Simulation summary

compound	symmetry	system	method	remark	result	experiment
AlGa₂P₂As	Pmm2	-	r2SCAN	-	mean atomic volume 21 A^3/atom	-
NiIr₅ intermetallic	Cmmm	+1% biaxial strain parallel to (001)	PBEsol	-	mean density of states in a window of roughly ±0.2 eV centred on EF 1.256 states/eV per atom; strain energy 4.307 meV atom⁻¹; ⟨σ∥⟩ (tension positive) 5.224 GPa	-
CrPt₆In intermetallic	P4/mmm	-	PBEsol	-	E_form -0.3 eV/atom	-
Zn₅SeTe₄	I4̄	-	PET-MAD-S 1.6 (machine-learned potential)	without LO-TO splitting	highest phonon wavenumber at q = 0 (without LO–TO splitting) 202 cm^-1	-
Ga₂P₂Se₃Te₃	P2/m	-	r2SCAN+D3(BJ)	-	mean atomic volume 24 A^3/atom	-
SrCrO2	P4/mmm	+1% biaxial strain in the (100) plane	r2SCAN	-	mean atomic volume 14 A^3/atom	-
scandium aluminum gallium nitride ScAl₂Ga₂N₅	Imm2	-	r2SCAN	-	Debye temperature from elastic constants 644.8 K	-
Zr₂WS₂Se₄	P3m1	-	MS1	doubtful: it includes the strain energy of another functional's geometry	E_form -0.9 eV/atom	-
Fe2PdPtTe8	C2/m	-1% biaxial strain in the (001) plane	PBEsol	doubtful	nearest-neighbor distance averaged over all atoms 2.571 Å; shortest Te–X distance (X in the first shell) 2.542 Å	-
PbMgSSe	P6̄m2	-	PBEsol	-	lowest q = 0 optical phonon frequency ν_opt (minus sign if imaginary) 37.84 cm^-1	-
CsCl-type InRh	Pm3̄m	-	AM05	-	mean density of states in a window of roughly ±0.2 eV centred on EF 0.604 states/eV per atom; mean magnitude of the group velocity on the Fermi surface 3.825 10⁵ m/s	-
VAl₄ intermetallic	Im3̄m	-	MACE-MPA-0 (machine-learned potential)	-	aggregate compressional wave velocity VP 6.341 km s⁻¹; transverse sound velocity vt of the polycrystalline aggregate 3.330 km s⁻¹; Debye temperature from elastic constants 409.9 K	-
In2Te2ClBr	Cm	-	HSE06+D3	-	density 4.501 g/cm3; nearest-neighbor distance averaged over all atoms 2.553 Å; unit-cell parameter a 15.48 Å; b 4.364 Å; c-axis length 6.603 Å; conventional unit cell angle β 96.85 deg	-
TiPtTe4	P2/m	-	vdW-DF2	-	E_form -0.4 eV/atom	-
Ta₃Zr₂Fe₂ intermetallic	C2/m	+2.4% biaxial strain parallel to (001), zero out-of-plane strain	PBEsol	-	mean density of states in a window of roughly ±0.2 eV centred on EF 1.006 states/eV per atom; strain energy 20.80 meV atom⁻¹; ⟨σ∥⟩ (tension positive) 7.543 GPa	-
Hg₂Mg₂SSe₃	R3m	-	HSE06	-	computed VBM–CBM gap 0.9 eV	-
niobium palladium silicide NbPdSi	Pnma	[100] axis strained uniaxially by +2%	PBEsol	-	mean density of states in a window of roughly ±0.4 eV centred on EF 0.556 states/eV per atom; strain energy 3.481 meV atom⁻¹; σ (uniaxial, tension positive) 3.769 GPa	-
zirconium tantalum germanide Zr₅TaGe₄	P4/m	+2% biaxial strain parallel to (001)	r2SCAN	doubtful: the k-mesh, or the interpolation on it, may be too coarse	mean density of states in a window of roughly ±0.2 eV centred on EF 0.631 states/eV per atom	-
cesium aluminum selenide CsAlSe₂	Immm	at 8 GPa	r2SCAN	-	mean atomic volume 26 A^3/atom	-
Ti₄CoAl₃ intermetallic	Cm	-	PET-OMat-S (machine-learned potential)	without LO-TO splitting	highest phonon wavenumber at q = 0 (without LO–TO splitting) 369 cm^-1	-
cadmium lead telluride Cd₃PbTe₄	Pm3̄m	-	PBEsol	-	lowest q = 0 optical phonon frequency ν_opt (minus sign if imaginary) 23.26 cm^-1	-
cubic TiCaO₃	Pm3̄m	-	revTPSS	doubtful: it includes the strain energy of another functional's geometry	E_form -3.1 eV/atom	TiCaO3 (Pnma): formation enthalpy = -1660.6 kJ/mol (298 K)
niobium phosphide NbP	Pnma	-	PET-OMat-S (machine-learned potential)	-	E_form -0.7 eV/atom	-
COSe	R3m	at 4 GPa	rVV10	-	conduction-band effective mass 1.08 m0	-